## PtRhO$_{2}$N(101) (space group P2$_{1}$/c)
r2SCAN results
surface energy γ: 1.72 J/m^2

## BaSrSi$_{2}$(001) (space group Pmmn)
PBE results
surface energy γ: 0.24 J/m^2